Simulation summary

a-InGaZnO₄ cooled at a rate of 3 × 10¹² K/s, In atom (neighbours O at 2.06, 2.10, 2.11 and 2.13 Å; nearest metal Zn at 3.21 Å; 4.26 Å from the defect) at an O vacancy (charge +1; the missing O was bonded to 1 Ga and 2 Zn; nearest metals Ga at 1.5 Å, Zn at 2.0 Å, Zn at 2.0 Å, Ga at 2.9 Å and Ga at 3.0 Å); r2SCAN (remark: a learned potential made the glass; this form is never the stable one in HSE06); integrated s spin density within the atom's PAW sphere 0.006 electrons; l = 1 projected spin population in the atom's PAW augmentation sphere 0.002 electrons; d spin density integrated over the atom's PAW sphere 0.001 electrons